{"compound": "ordered GaP0.6Sb0.4", "space_group": "R3m", "method": "DFT (PBEsol)", "G_Hill [GPa]": 38.42, "VRH Young's modulus [GPa]": 96.60, "C11 [GPa]": 120.8, "C12 [GPa]": 42.41, "C13 [GPa]": 32.81, "C33 [GPa]": 139.3}